DFT results

## B6N3SbP2 [P31m, No. 157]
PET-OMAD-S (machine-learned potential) results
remark: doubtful: the cell and its end members may not have kept one structure
ΔH_mix relative to B2NP (P3m1) and B2NSb (P3m1): 28.80 meV per atom